Computed values

transition-state theory on optB88-vdW//r²SCAN+rVV10 gives the reaction RuO4 → RuO3* + O* at a full inhibitor layer of butyl(dimethylamino)dimethylsilane (bound by SiMe2(nBu)(NMe2) → SiC8H20N* + ½ H2; 1.3 per nm²) on pristine Cu(111) (10 Pa gas pressure, 1.48 nm² cell) (remark: not checked against measurements; with estimated vibrations) an Arrhenius activation energy for reaction from the adsorbed state (250 °C) of 1.17 eV, a log10 of the rate constant from the adsorbed state in s⁻¹ at 250 °C of 1.9, a log10 kr (reverse reaction, kr in s⁻¹) at 250 °C of 12.4 and a log₁₀ of the forward reaction rate per surface site (s⁻¹) at 250 °C, back reaction ignored of 1.9.

transition-state theory on rev-vdW-DF2//r²SCAN+rVV10 gives the reaction O-H* + Mn(iPr-amd)2 → O-Mn(iPr-amd)* + HiPr-amd (Mn(iPr-amd)2 = bis(N,N'-diisopropylacetamidinato)manganese) at a full inhibitor layer of (dimethylamino)trimethylsilane (bound by SiMe3(NMe2) + H* → SiC3H9* + C2H7N; 2.8 per nm²), less one molecule per cell, on OH-terminated amorphous SiO2 (4.1 OH nm⁻²) (10 Pa gas pressure, 1.45 nm² cell) (remark: not checked against measurements; crowded by its periodic images; one patch of a glass that a learned potential made; the slab has a lower form; with estimated vibrations) an Arrhenius activation energy for reaction from the adsorbed state (250 °C) of 0.73 eV and a log10 of the rate constant from the adsorbed state in s⁻¹ at 250 °C of 3.2.

transition-state theory on optB88-vdW//r²SCAN+rVV10 predicts that the reaction C6H9* + H2 → BuCCH + H* at a full inhibitor layer of 1-hexyne (bound by BuCCH → C6H9* + ½ H2; 6.3 per nm²) on pristine Ru(0001) (10 Pa gas pressure, 1.57 nm² cell) (remark: r2SCAN+rVV10 missed its lab check on layers' densities and losses; a higher saddle may lie on the way; a lower path may exist) has an Arrhenius activation energy for reaction from the adsorbed state (250 °C) of 1.42 eV, a log10 of the rate constant from the adsorbed state in s⁻¹ at 250 °C of -4.0, a log10 kr (reverse reaction, kr in s⁻¹) at 250 °C of 0.2 and a lg of the reactive collision probability at the surface at 250 °C of -15.8.

transition-state theory on r²SCAN+rVV10 gives the reaction [C8H17O3P]H* + MoCl5 → [C8H17O3P]MoCl4* + HCl at a full inhibitor layer of octylphosphonic acid (bound by OctPO3H2 → PC8H18O3* + ½ H2; 5.0 per nm²) on bare (100) face of TiN (10 Pa gas pressure, 1.78 nm² cell) (remark: not checked against measurements; a higher saddle may lie on the way; the adsorbed precursor is ionized, so this holds only at about one per cell; with estimated vibrations) an Arrhenius activation energy for reaction from the adsorbed state (400 °C) of 0.83 eV, a log10(ν / s⁻¹) of the reaction out of the adsorbed state at 400 °C of 10.8 and a log10 of the rate constant from the adsorbed state in s⁻¹ at 400 °C of 4.6.

transition-state theory on r²SCAN+rVV10 gives the reaction Ru(dmbd)(CO)3 → Ru(dmbd)(CO)2* + CO (Ru(dmbd)(CO)3 = tricarbonyl(2,3-dimethylbutadiene)ruthenium) on hydroxylated monoclinic HfO2(-111) surface with 2.3 terminal and 2.3 bridging OH groups per nm² (10 Pa gas pressure, 1.31 nm² cell) (remark: this method missed its lab check on sticking probabilities; with estimated vibrations) an Arrhenius activation energy for reaction from the adsorbed state (250 °C) of 1.53 eV, a log10(ν / s⁻¹) of the reaction out of the adsorbed state at 250 °C of 13.6, a log10 of the rate constant from the adsorbed state in s⁻¹ at 250 °C of -1.1, a log10 kr (reverse reaction, kr in s⁻¹) at 250 °C of 4.3 and a lg of the reactive collision probability at the surface at 250 °C of -10.2.

transition-state theory on r²SCAN+rVV10 predicts that the reaction Hf(NMe2)4 → C8H23HfN4* + H* (by C-H scission; Hf(NMe2)4 = tetrakis(dimethylamido)hafnium) at a full inhibitor layer of benzoic acid (bound by PhCOOH → C7H5O2* + ½ H2; 2.0 per nm²) on pristine W(110) (10 Pa gas pressure, 1.48 nm² cell) (remark: not checked against measurements; with estimated vibrations) has an Arrhenius activation energy for reaction from the adsorbed state (250 °C) of 0.69 eV, a log10(ν / s⁻¹) of the reaction out of the adsorbed state at 250 °C of 8.5, a log10 of the rate constant from the adsorbed state in s⁻¹ at 250 °C of 1.9, a log10 kr (reverse reaction, kr in s⁻¹) at 250 °C of 3.8 and a lg of the reactive collision probability at the surface at 250 °C of -9.6.

transition-state theory on r²SCAN+rVV10 predicts that the reaction Mo(NtBu)2(NMe2)* + H2 → MoH(NtBu)2* + HNMe2 on β-Si3N4(0001) with 6.0 OH and 6.0 NH per nm², carrying the product of O-H* + Mo(NtBu)2(NMe2)2 → O-Mo(NtBu)2(NMe2)* + HNMe2 (1.50 nm² cell, gas at 10 Pa) (remark: not checked against measurements; the adsorbed and transition states count from slightly different forms of the surface; the precursor's own reaction is doubtful; the reference surface relaxed to a lower form; the slab has a lower form) has an Arrhenius activation energy for reaction from the adsorbed state (250 °C) of 1.39 eV, a log10(ν / s⁻¹) of the reaction out of the adsorbed state at 250 °C of 10.5 and a log10 of the rate constant from the adsorbed state in s⁻¹ at 250 °C of -3.0.

transition-state theory on r²SCAN+rVV10 predicts that the reaction Ru(PhEt)(Et-chd) → Ru(PhEt)* + Et-chd (Ru(PhEt)(Et-chd) = (1-ethyl-1,4-cyclohexadiene)(ethylbenzene)ruthenium) on bare amorphous Al2O3 (1.11 nm² cell, gas at 10 Pa) (remark: this method missed its lab check on sticking probabilities; a higher saddle may lie on the way; a lower path may exist; crowded by its periodic images; includes a rearrangement of the surface; one patch of a glass that a learned potential made; the saddle may be that of another motion) has an Arrhenius activation energy for reaction from the adsorbed state (250 °C) of 1.89 eV, a log10(ν / s⁻¹) of the reaction out of the adsorbed state at 250 °C of 15.7 and a log10 of the rate constant from the adsorbed state in s⁻¹ at 250 °C of -2.5.

transition-state theory on rev-vdW-DF2//r²SCAN+rVV10 gives the reaction Ru(acac)2* + H2 → RuH(acac)* + Hacac on AlN(0001), with NH2 on three in four of the top Al atoms and NH3 on the rest, carrying the product of N-H* + Ru(acac)3 → N-Ru(acac)2* + Hacac (10 Pa gas pressure, 1.00 nm² cell) (remark: not checked against measurements; a lower path may exist; the polar slab has an unscreened field; the precursor's own reaction is doubtful) an Arrhenius activation energy for reaction from the adsorbed state (250 °C) of 0.98 eV, a log10 of the rate constant from the adsorbed state in s⁻¹ at 250 °C of 0.9 and a lg of the reactive collision probability at the surface at 250 °C of -12.5.

transition-state theory on r²SCAN+rVV10 predicts that the reaction Mo(NtBu)2(NMe2)2 → Mo(NtBu)(NMe2)2* + NtBu* (Mo(NtBu)2(NMe2)2 = bis(tert-butylimido)bis(dimethylamido)molybdenum) on pristine Co(0001) (10 Pa gas pressure, 1.47 nm² cell) (remark: this method missed its lab check on sticking probabilities; a higher saddle may lie on the way) has an Arrhenius activation energy for reaction from the adsorbed state (250 °C) of 0.14 eV, a log10(ν / s⁻¹) of the reaction out of the adsorbed state at 250 °C of 12.1, a log10 of the rate constant from the adsorbed state in s⁻¹ at 250 °C of 10.7, a log10 kr (reverse reaction, kr in s⁻¹) at 250 °C of -0.5 and a lg of the reactive collision probability at the surface at 250 °C of 0.0.